{"formula": "elementary step CHCHC(C)O* + O* → CCHC(C)O* + OH* on Mo(321)", "xc": "harmonic transition-state theory on r2SCAN+rVV10//rev-vdW-DF2", "remark": "the same calculation in rev-vdW-DF2 missed its lab check on barriers", "log10 of the forward rate constant in s⁻¹ (200 °C, per site at unit coverages)": 0.3, "log10 of the forward rate constant in s⁻¹ (300 °C, per site at unit coverages)": 2.6, "log10 of the forward rate constant in s⁻¹ (400 °C, per site at unit coverages)": 4.2, "log10 of the backward rate constant in s⁻¹ (300 °C, per site at unit coverages)": 6.2}
{"formula": "reaction PhEt* → cyclo[C(CH2CH2)CHCHCHCHCH]* + H* on Ru(10-15)", "case": "PhEt: ethylbenzene", "xc": "harmonic transition-state theory on optB88-vdW//rev-vdW-DF2", "remark": "the same calculation in rev-vdW-DF2 missed its lab check on barriers", "log10 of the forward rate constant in s⁻¹ (200 °C)": 8.7, "log10 of the forward rate constant in s⁻¹ (300 °C)": 9.4, "log10 of the forward rate constant in s⁻¹ (400 °C)": 9.8, "log10 of the backward rate constant in s⁻¹ (300 °C, per site at unit coverages)": 6.1, "log10 of the reaction probability per collision from the gas (300 °C)": 0.0}
{"formula": "the reaction H2* → 2 H* on Al/Ni-terminated NiAl(110) precovered with 7.5 Cl per nm²", "case": "0.94 nm² cell", "xc": "harmonic transition-state theory on optB88-vdW//rev-vdW-DF2", "remark": "the same calculation in rev-vdW-DF2 missed its lab check on clean surfaces' barriers", "log10 of the forward rate constant in s⁻¹ (200 °C)": 12.6, "log10 of the forward rate constant in s⁻¹ (300 °C)": 12.7, "log10 of the forward rate constant in s⁻¹ (400 °C)": 12.8, "log10 of the backward rate constant in s⁻¹ (300 °C, per site at unit coverages)": 7.1, "log10 of the reaction probability per collision from the gas (300 °C, if the layer doesn't block it)": -1.7}
{"formula": "elementary step CH2NH2* → CH2* + NH2* on the Mo/N termination of β-Mo2N(001)", "xc": "harmonic transition-state theory on optB88-vdW//rev-vdW-DF2", "remark": "the same calculation in rev-vdW-DF2 missed its lab check on barriers; the program warned about an electronic state", "log10 of the forward rate constant in s⁻¹ (200 °C)": 1.7, "log10 of the forward rate constant in s⁻¹ (300 °C)": 3.7, "log10 of the forward rate constant in s⁻¹ (400 °C)": 5.1, "log10 of the backward rate constant in s⁻¹ (300 °C, per site at unit coverages)": -2.0}
{"formula": "the reaction SiI(CH3)3* → SiI(CH3)2* + CH3* on Cu(111)", "xc": "harmonic transition-state theory on optB88-vdW//rev-vdW-DF2", "remark": "the same calculation in rev-vdW-DF2 missed its lab check on barriers; only an estimate, as no saddle converged", "log10 of the forward rate constant in s⁻¹ (200 °C)": 0.0, "log10 of the forward rate constant in s⁻¹ (300 °C)": 2.0, "log10 of the forward rate constant in s⁻¹ (400 °C)": 3.4, "log10 of the reaction probability per collision from the gas (300 °C)": -7.7}
{"formula": "elementary step CHCHCHCHCHCO* + O* → CCHCHCHCHCO* + OH* on Rh(111)", "xc": "harmonic transition-state theory on RPBE//rev-vdW-DF2", "log10 of the forward rate constant in s⁻¹ (200 °C, per site at unit coverages)": -0.4, "log10 of the forward rate constant in s⁻¹ (300 °C, per site at unit coverages)": 2.0, "log10 of the forward rate constant in s⁻¹ (400 °C, per site at unit coverages)": 3.7, "log10 of the backward rate constant in s⁻¹ (300 °C, per site at unit coverages)": 2.4}
{"formula": "H-transfer step from adsorbed CH3CH2CH2CH to the Ir(111) surface, CH3CH2CH2CH* → CH3CH2CH2C* + H*", "xc": "harmonic transition-state theory on rev-vdW-DF2", "remark": "this method missed its lab check on barriers; the saddle is mainly another motion than the bond's breaking", "log10 of the forward rate constant in s⁻¹ (200 °C)": 11.3, "log10 of the forward rate constant in s⁻¹ (300 °C)": 11.5, "log10 of the forward rate constant in s⁻¹ (400 °C)": 11.6, "log10 of the backward rate constant in s⁻¹ (300 °C, per site at unit coverages)": 2.9}
{"formula": "fragmentation of the adsorbed aluminum amidinate Al(Me-amd)(C2H5) into Al(Me-amd)* + C2H5* on Al3Sc(111) terminated by a layer of aluminum and scandium atoms", "case": "Me-amd: N,N'-dimethylacetamidinate", "xc": "harmonic transition-state theory on optB88-vdW//rev-vdW-DF2", "remark": "the same calculation in rev-vdW-DF2 missed its lab check on barriers", "log10 of the forward rate constant in s⁻¹ (200 °C)": 0.7, "log10 of the forward rate constant in s⁻¹ (300 °C)": 2.8, "log10 of the forward rate constant in s⁻¹ (400 °C)": 4.3, "log10 of the backward rate constant in s⁻¹ (300 °C, per site at unit coverages)": 7.6}
{"formula": "SiH3SiH2SiH2* → SiH3SiH2* + SiH2* on Si-terminated NbSi2(10-12)", "xc": "harmonic transition-state theory on rev-vdW-DF2", "remark": "this method missed its lab check on barriers", "log10 of the forward rate constant in s⁻¹ (200 °C)": 9.9, "log10 of the forward rate constant in s⁻¹ (300 °C)": 10.6, "log10 of the forward rate constant in s⁻¹ (400 °C)": 11.1, "log10 of the backward rate constant in s⁻¹ (300 °C, per site at unit coverages)": 5.3}
{"formula": "the reaction AlHCl* → AlH* + Cl* on Al/Co-terminated CoAl(110)", "xc": "harmonic transition-state theory on RPBE//rev-vdW-DF2", "log10 of the forward rate constant in s⁻¹ (200 °C)": -0.5, "log10 of the forward rate constant in s⁻¹ (300 °C)": 1.8, "log10 of the forward rate constant in s⁻¹ (400 °C)": 3.3, "log10 of the backward rate constant in s⁻¹ (300 °C, per site at unit coverages)": 9.8}
{"formula": "reaction Zn(Me-amd)* → Zn* + Me-amd* on Ni(111)", "case": "Me-amd: N,N'-dimethylacetamidinate", "xc": "harmonic transition-state theory on RPBE//rev-vdW-DF2", "log10 of the forward rate constant in s⁻¹ (200 °C)": 2.5, "log10 of the forward rate constant in s⁻¹ (300 °C)": 4.0, "log10 of the forward rate constant in s⁻¹ (400 °C)": 5.2, "log10 of the backward rate constant in s⁻¹ (300 °C, per site at unit coverages)": 4.0}
{"formula": "*CH3CHC → *CH2CHC + *H on C54-TiSi2(111) (Si-terminated)", "xc": "harmonic transition-state theory on optB88-vdW//rev-vdW-DF2", "remark": "the same calculation in rev-vdW-DF2 missed its lab check on barriers", "log10 of the forward rate constant in s⁻¹ (200 °C)": 0.6, "log10 of the forward rate constant in s⁻¹ (300 °C)": 2.8, "log10 of the forward rate constant in s⁻¹ (400 °C)": 4.3, "log10 of the backward rate constant in s⁻¹ (300 °C, per site at unit coverages)": 5.5}
{"formula": "reaction TaNCl* + H* → TaN* + HCl* on N-terminated ε-TaN(10-11)", "xc": "harmonic transition-state theory on rev-vdW-DF2", "remark": "this method missed its lab check on barriers; only an estimate, as no saddle converged; a reactant or product has no intact minimum", "log10 of the forward rate constant in s⁻¹ (200 °C, per site at unit coverages)": -24.6, "log10 of the forward rate constant in s⁻¹ (300 °C, per site at unit coverages)": -18.0, "log10 of the forward rate constant in s⁻¹ (400 °C, per site at unit coverages)": -13.4}
{"formula": "breakdown of CHNH2 already adsorbed on Al/Rh-terminated RhAl(110) into NH2* and CH*", "xc": "harmonic transition-state theory on RPBE//rev-vdW-DF2", "log10 of the forward rate constant in s⁻¹ (200 °C)": 1.9, "log10 of the forward rate constant in s⁻¹ (300 °C)": 3.8, "log10 of the forward rate constant in s⁻¹ (400 °C)": 5.2, "log10 of the backward rate constant in s⁻¹ (300 °C, per site at unit coverages)": 7.0}
{"formula": "elementary step CN* → C* + N* on CoSi(100) (Co/Si-terminated)", "xc": "harmonic transition-state theory on rev-vdW-DF2", "remark": "this method missed its lab check on barriers", "log10 of the forward rate constant in s⁻¹ (200 °C)": -10.9, "log10 of the forward rate constant in s⁻¹ (300 °C)": -6.8, "log10 of the forward rate constant in s⁻¹ (400 °C)": -3.9}
{"formula": "the reaction CH2CCHCCH2* → CH2CCHCCH* + H* on Si-terminated PtSi(011) (axes b < a < c)", "xc": "harmonic transition-state theory on r2SCAN+rVV10//rev-vdW-DF2", "remark": "the same calculation in rev-vdW-DF2 missed its lab check on barriers", "log10 of the forward rate constant in s⁻¹ (200 °C)": 0.6, "log10 of the forward rate constant in s⁻¹ (300 °C)": 2.6, "log10 of the forward rate constant in s⁻¹ (400 °C)": 4.0, "log10 of the backward rate constant in s⁻¹ (300 °C, per site at unit coverages)": -1.5}